Simulation summary

Calculations on Ir at the Si position (IrSi) in 4H-silicon carbide (4H polytype, charge -2, spin 3/2, on the hexagonal site of Si, about C3v symmetry, nucleus: C with 4 Si at 1.88 to 1.90 Å, 4.77 Å from the atom with the most spin, mean of 3 alike) with HSE06 yield a carbon-13 contact hyperfine coupling of 6.65 MHz, a ¹³C anisotropic hyperfine parameter b (A∥ = a + 2b) of 0.70 MHz, a Voronoi atomic spin population ρ of 0.020 electrons, an integrated s spin density inside the atomic PAW sphere of 0.003 electrons and a p-projected spin magnetization within the atom's PAW sphere of 0.010 electrons. With DD-PBE0 on HSE06 geometries, we obtain for an Al-vacancy complex (AlC–VC) in cubic diamond (carbon) (charge 0, spin 1/2, about Cs symmetry, nucleus: C with 3 C at 1.51 to 1.53 Å and 1 Al at 1.98 Å, 4.04 Å from the atom with the most spin) a carbon-13 contact hyperfine coupling of 59.4 MHz, a ¹³C anisotropic hyperfine parameter b (A∥ = a + 2b) of 18.6 MHz and a Voronoi atomic spin population ρ of 0.157 electrons.